DFT results

MgHgZn2S4 [I-42m, No. 121]; r2SCAN meta-GGA; r2SCAN phonon thermal conductivity in the a direction at 300 K from Boltzmann transport theory 3.88 W/(m·K); r2SCAN lattice thermal conductivity κ_L in the b direction at 300 K from the phonon Boltzmann equation 3.88 W/(m·K); κ_ph ∥ c (300 K, BTE, r2SCAN) 2.82 W/(m·K); phonon MFP at 50% of cumulative κ_L at 300 K from the Boltzmann transport equation with r2SCAN 73.6 nm; mean κ_lat at 300 K with no phonon–isotope scattering (r2SCAN phonon BTE) 3.61 W/(m·K); fractional four-phonon contribution to the inverse lifetime of heat-carrying phonons at 300 K from Boltzmann transport theory at the r2SCAN level 25.7 %